derived from AMSET without the carriers' screening of phonons (r2SCAN's bands fitted to HSE06's, with spin-orbit coupling), and from the phonons' Boltzmann equation (r2SCAN+rVV10) gives TiCu3Te3I (space group #160) (temperature: 300, bands: hse06, carriers: electrons, doping: 19) a peak figure of merit with electrons at 300 K for the calculated lattice of 0.15.

r2SCAN+rVV10 predicts that HgTe4 (space group #152) has an energy of formation of -0.1 eV per atom.